Simulation summary

Ag2CdSiSSe3 in Cm
functional: DFT (PBEsol)
formation enthalpy: -0.35 eV atom⁻¹

BaMn2Sn2 in I4/mmm
functional: r²SCAN-L
calculated electronic band gap: 0.00 eV

Pt7Cu in Fm-3m
functional: DFT-LDA
remark: doubtful: it includes the strain energy of another functional's geometry
formation enthalpy: -0.05 eV atom⁻¹

Cu2CoGeSe4 in I-42m, on the lattice of Cu2CoSnSe4
functional: HSE06 hybrid DFT
calculated electronic band gap: 0.64 eV

marcasite FeS2 in Pnnm, +0.75% biaxial strain in the (001) plane
functional: HSE06 hybrid DFT
calculated direct gap Eg,dir: 3.056 eV

CuPtF6 in R-3, +1% [0001] uniaxial strain
functional: r2SCAN meta-GGA
remark: without LO-TO splitting
highest optical phonon frequency at Γ: 571 cm^-1

In5AlN6 in P3m1
functional: DFT (PBEsol)
remark: without LO-TO splitting
highest optical phonon frequency at Γ: 730 cm^-1

MgYAgAu in I4/mmm
functional: WC
remark: doubtful: it includes the strain energy of another functional's geometry
enthalpy of mixing ΔH_mix from the P4/mmm end members MgYAu2 and MgYAg2: -9.969 meV atom⁻¹

CdInBiSe in R3m
functional: DFT (PBEsol)
calculated electronic band gap: 0.00 eV

KNa2BN2 in I4/mmm
functional: PBEsol+D3(BJ)
mean atomic volume: 14.5 Å³/atom

MgAgSe2O6 in C2/m
functional: HSE06 hybrid DFT
mean atomic volume: 15.0 Å³/atom

Sc2InC in R-3m
functional: WC
DOS within ~0.2 eV of EF: 0.549 states/eV per atom
mean Fermi speed: 3.334 10⁵ m/s

Al2ZrO5 in Cmcm, (001)-plane biaxial strain: -1%
functional: r2SCAN meta-GGA
mean atomic volume: 11.1 Å³/atom

hexagonal close-packed lead, initial space group C2/m
functional: DFT (PBEsol)
remark: without LO-TO splitting
highest optical phonon frequency at Γ: 73 cm^-1

Zr2HfN in Immm
functional: LAK
DOS within ~0.2 eV of EF: 0.415 states/eV per atom
mean Fermi speed: 4.428 10⁵ m/s

PbSi7C2Ge6 in Imm2, ε = +1.6% along [001], all other strain components zero
functional: DFT-LDA
DOS within ~0.4 eV of EF: 0.219 states/eV per atom